- zinc-blende ZnSe [F-43m], interstitial H next to interstitial H, charge 0, D2d symmetry, local vibrational mode: the highest of 3, mainly a stretch of H-H: RPBE at r2SCAN's lattice ω_harm (64-site cell, 1 k-point) 4168 cm-1
- gaseous BMe3(NHMe2)⁺, doublet, cation of: (dimethylamine)trimethylboron: ωB97X-D3(BJ) energy of zero-point vibrations 5.745 eV
- a-In–Ga–Zn–O with cation ratio In:Ga:Zn = 3:1:1, O atom (bonded to 4 In at 2.13 to 2.25 Å), defect-free, quenched sample 8: r2SCAN with semicore states (remark: such values missed their lab check; a learned potential made the glass; the sign means little, as η is near 1) oxygen-17 quadrupolar coupling C_Q 2.67 MHz
- rutile-phase TiO2 containing 1 Ga and 1 P in place of Ti atoms per 16 formula units, lowest arrangement found, stress-free, space group P1, the ideal rutile cell's axes a ≤ b: r2SCAN+rVV10 (remark: not checked against measurements; the rutile cell can't hold a distortion that may lower it; the cell is polar, so this may be a frozen ferroelectric's response; undoped rutile TiO2 comes out much too soft; includes local shifts around the defects) ionic polarization P_ion (nominal charges) 14.6 μC/cm2